1. sursassite Mn$_2$Al$_3$Si$_3$O$_{11}$(OH)$_3$: rev-vdW-DF2 (remark: in its own antiferromagnetic order) net magnetic moment μ 0.00 μB/atom